crystal  case  functional  remark  a_iso (95Mo, atom with the most spin, q = +1) [MHz]
near-interface V_Mo in a-HfO2/1L MoS2  depth 3.0 Å in the MoS2 monolayer from interface 1, 6 S neighbours  HSE06+D3(BJ)  one site in one model; the carrier is trapped on other atoms nearby; this method missed its lab check  32.1